First-principles data

Task: estimate the DFT (PBEsol) result for a substitutional Ag impurity at the Zn site (Ag<sub>Zn</sub>) in LiNbO3-type ZnTiO<sub>3</sub> (space group R3c, No. 161) (12.5% Ag-doped).
Answer: M<sub>tot</sub> per cell 1 μ_B and largest single-site spin moment (m<sub>max</sub>) 0.391 μ_B